At the r2SCAN meta-GGA level, NaMn2Cr3S8 (R3m) shows a net spin moment of 0.50 μB per atom.
According to r2SCAN meta-GGA, YTaSi (P4/nmm) has a net spin moment of 0.22 μB per atom.
According to r2SCAN meta-GGA, cubic MgHfCoIr (#216) has a net spin moment of 0.00 μB per atom.
At the r2SCAN meta-GGA level, VPt6Sb (P4/mmm) shows a net spin moment of 0.26 μB per atom.
According to r2SCAN+U, K2LiUBr6 (Fm-3m) has a net spin moment of 0.30 μB per atom.
At the r2SCAN meta-GGA level, defect pyrochlore PbTcO$_{3}$ shows a net spin moment of 0.50 μB per atom.
According to r2SCAN+U, TlMoF6 (C2/m) has a net spin moment of 0.12 μB per atom.
According to r2SCAN+U, orthorhombic VOF (#40) has a net spin moment of 0.67 μB per atom.
According to r2SCAN+rVV10, rhombohedral RbGdSeS (#160) has a net spin moment of 0.00 μB per atom.
At the r2SCAN meta-GGA level, tetragonal FeRh$_{5}$In$_{4}$ (#123) shows a net spin moment of 0.00 μB per atom.
According to r2SCAN meta-GGA, orthorhombic Sc$_{7}$Ag$_{2}$Te$_{2}$ (#44) has a net spin moment of 0.22 μB per atom.
At the r2SCAN+U level, LiTl2NpCl6 (P21/c) shows a net spin moment of 0.40 μB per atom.